DFT results

compound, space group, theory, result, expt.
RbTlO, "C2/m, no. 12", r²SCAN+rVV10, ρ 6.83 g/cm^3; cohesive energy of the solid 3.12 eV/atom, -
CrO3, Ama2, r²SCAN+rVV10, ρ 3.02 g/cm^3; signed distance to the hull of all other phases (positive above) 42 meV per atom; cohesive energy of the solid 4.73 eV/atom, "density = 2.8 g/cm³, cohesive energy = 4.4911 eV per atom (rhombic, 0 K)"